Computed values

single Mn adatom on the Ta(100) surface by r²SCAN+rVV10 (remark: functionals disagree on its spin) -> shortest distance to an Ta atom at the transition state of the lowest-barrier hop 2.34 Å, height above the topmost atom of the clean surface at the saddle point of the lowest-barrier hop 1.13 Å, Bader charge at the transition state of the lowest-barrier hop -0.24 e, magnitude of the adatom's Hirshfeld spin moment at the transition state of the lowest-barrier hop 3.40 Bohr magnetons